HSE06 on r²SCAN geometries gives an O atom (neighbours Ga at 1.82 Å (which has 4 O), Zn at 1.93 Å (4 O), In at 2.11 Å (4 O); 2.73 Å from the defect) at an O vacancy (charge +1; the missing O was bonded to 1 In and 3 Zn; nearest metals In at 1.8 Å, Zn at 2.2 Å, Zn at 2.4 Å, Zn at 2.5 Å and Ga at 3.5 Å) in InGaZnO$_4$ (amorphous, quench rate = 270 K/ps) (remark: a learned potential made the glass; it may ionize in a larger cell; this form is never the stable one in HSE06) an atomic s spin population ρ$_s$ in the PAW sphere of 0.010 electrons and a l = 1 projected spin population in the atom's PAW augmentation sphere of 0.051 electrons.